First-principles data

Calculations on Sc4SbTeSeS (P2/m) with r2SCAN meta-GGA yield a density of 5.081 g/cm³, a mean distance to the nearest neighbour of 2.706 Å, a lattice constant a of 6.861 Å, a lattice constant b of 3.928 Å, a lattice constant c of 6.930 Å and a β of the conventional cell of 109.0 °. With OFR2, we obtain for a P-on-Ge substitution (P_{Ge}) (site 3 of 3) in ordered Ge0.625Si0.375 (P-4m2, No. 115) (1 of 20 replaced) (remark: doubtful: it includes the strain energy of another functional's geometry) a substitution energy of 0.55 eV. Calculations on the (010) surface of Au9Sn (C2/m) (6.2 Å film) with PET-OMat-S (machine-learned potential) yield a surface energy of 0.75 J/m². With SCAN+rVV10, we obtain for a 2D sheet of Mo2SSeTe2 (Cm, No. 8) (3L) (remark: doubtful) an ionization potential of 5.26 eV. With DFT-LDA, we obtain for Al4Co3Ir (P4/mmm, No. 123) (remark: doubtful: the average over energy may be far from the value at the Fermi level itself, and can even change the other way) a density of states within about 0.4 eV of the Fermi level of 0.421 states/eV per atom. With DFT-LDA, we obtain for AlS2Se2Ta (P-1, No. 2) a density of states within about 0.4 eV of the Fermi level of 0.215 states/eV per atom. Calculations on a Hf-on-In substitution (Hf_{In}) in chalcopyrite CuInTe2 (1 of 8 replaced) with DFT-LDA (remark: doubtful: it includes the strain energy of another functional's geometry) yield a substitution energy of 0.77 eV. With r2SCAN meta-GGA, we obtain for K3Cu3P2 (R-3m) a calculated widest gap near the Fermi level of 1.471 eV and a calculated gap between filled and empty levels of 1.471 eV. With DFT (PBEsol), we obtain for GeLaMg2Sn(100) surface (I4mm, No. 107) (6.6 Å thick) a work function of 3.76 eV. Calculations on CuHfPd(110) surface (P4/mmm, No. 123) (9.5 Å thick) with DFT (PBEsol) yield a surface energy of 1.75 J/m². With HSE12s, we obtain for Ca2Cu4AlGe3 (C222) a density of states within about 0.4 eV of the Fermi level of 0.342 states/eV per atom. With DFT-LDA, we obtain for a Cd-on-Tl substitution (Cd_{Tl}) in Br6Tl2Zr (R-3, No. 148) (1 of 8 replaced) a net spin moment of the cell of 0.993 μB and a largest spin moment on one atom of 0.424 μB. Calculations on an Au-on-Cd substitution (Au_{Cd}) in wurtz-stannite CdCu2Se4Si (1 of 4 replaced) with r2SCAN meta-GGA yield a substitution energy of 1.70 eV. Calculations on HfMo2Nb6 (C2/m, No. 12) with HSE06 hybrid DFT (remark: doubtful: it includes the strain energy of another functional's geometry) yield an energy of formation of -0.05 eV per atom. Calculations on the (110) surface of MgTaPt2 (P4/mmm) (12.1 Å film) with HSE06 hybrid DFT yield a density of states within about 0.2 eV of the Fermi level of 0.471 states/eV per atom. Calculations on CuMgNiY(110) surface (F-43m, No. 216) (6.9 Å thick) with HSE06 hybrid DFT yield a density of states within about 0.2 eV of the Fermi level of 0.547 states/eV per atom. With DFT (PBEsol), we obtain for Co5FeZr6 (Cmmm, No. 65) a calculated band gap of 0.00 eV. With MS0, we obtain for Al4Au3Ca2Si2(110) surface (Cmmm, No. 65) (12.2 Å thick) (remark: doubtful) a density of states within about 0.2 eV of the Fermi level of 0.365 states/eV per atom. Calculations on a sheet of Cu2MoBr6 with DFT (PBEsol) yield a work function of 5.54 eV. Calculations on Ge7Si2Sn3 (Cm, No. 8) with HSE06 hybrid DFT (remark: doubtful: the average over energy may be far from the value at the Fermi level itself, and can even change the other way) yield a density of states within about 0.4 eV of the Fermi level of 0.013 states/eV per atom. With DFT (PBEsol), we obtain for NiRuSi3W(11-20) surface (R3m, No. 160) (5.8 Å thick) a work function of 4.73 eV. Calculations on a neutral Ga monovacancy (V_{Ga}) (site 3 of 6) in ordered GaAs0.25Sb0.75 (Cm, No. 8) (32 atoms per supercell, pure elements as reference) with PET-OMAD-S (machine-learned potential) yield a defect formation energy of 1.98 eV. With r2SCAN meta-GGA, we obtain for a (10-11) film of Ta6Al7 (about 13 Å thick, with Si for the outermost Al) a density of states within about 0.2 eV of the Fermi level of 0.566 states/eV per atom. With HSE12, we obtain for a (111) thin film of H2Ta (thickness t ≈ 10 Å) a density of states within about 0.2 eV of the Fermi level of 0.368 states/eV per atom. Calculations on a neutral Te monovacancy (V_{Te}) (site 1 of 2) in Hf3SSe3Te2 (P3m1, No. 156) (36 atoms per supercell, pure elements as reference) with r2SCAN+SOC (remark: doubtful: it includes the strain energy of another functional's geometry) yield a defect formation energy of 3.08 eV. Calculations on Ag5AlLa6 (Cmmm, No. 65) with r2SCAN meta-GGA yield an energy of formation of -0.28 eV per atom. With vdW-DF2, we obtain for a Co-on-Zn substitution (Co_{Zn}) in Au2SnSrZn (I-4m2, No. 119) (1 of 5 replaced) a density of states within about 0.4 eV of the Fermi level of 0.526 states/eV per atom, a spin polarisation near the Fermi level of -15.04 %, a net spin moment of the cell of 1.058 μB and a largest spin moment on one atom of 1.108 μB. With PBEsol+DMFT, we obtain for a W-on-Au substitution (W_{Au}) in β-AuTi3 (Pm-3n, No. 223) (1 of 8 replaced) a largest lasting moment of a d shell in the paramagnet of 0.246 μB and a largest instantaneous moment of a d shell of 1.669 μB. Calculations on Pt substituting for Nb in Nb2O5 (C2/m) (1 in 8) with AM05 yield a net spin moment of the cell of 1 μB and a largest spin moment on one atom of 0.358 μB. With MACE-MPA-0 (machine-learned potential), we obtain for Pt6Al3In5Si (R3) a bulk modulus of 107 GPa. Calculations on a neutral Pd monovacancy (V_{Pd}) (12-fold site) in HgPPd5 (P4/mmm, No. 123) (supercell size: 28 atoms) with optB88-vdW yield a density of states within about 0.4 eV of the Fermi level of 0.414 states/eV per atom. Calculations on the neutral H interstitial (H_{i}) in Mn2S6Ta (C2/m, No. 12) (27 atoms per supercell, pure elements as reference) with PET-OMat-S (machine-learned potential) (remark: doubtful: it includes the strain energy of another functional's geometry) yield a defect formation energy of 0.19 eV.